First-principles data

r²SCAN+SOC predicts that CuY<sub>2</sub>La [#99] (remark: doubtful) has an average band velocity magnitude at E<sub>F</sub> of 2.396 10⁵ m/s.